Computed values

crystal; case; method; remark; result
Mo(CH₂CHCH₂)₃/Mo(110) adsorption system; -; rev-vdW-DF2; -; "net Bader charge on the adsorbate -2.20 e; work function change on adsorption (one adsorbate per 1.75 nm²) -0.81 eV; highest harmonic wavenumber of the adsorbate 3045 cm-1"
C/CoSi(100) (Co–Si-terminated surface); 1.3 C/nm², most stable site; r²SCAN+rVV10 on rescaled rev-vdW-DF2 geometries; "the same calculation in rev-vdW-DF2 missed its lab check on pure metals; the slab may have a lower magnetic state; the clean slab may be magnetic"; adsorption energy (C taken from gaseous CH4 minus 2 H2, negative if exothermic) 2.89 eV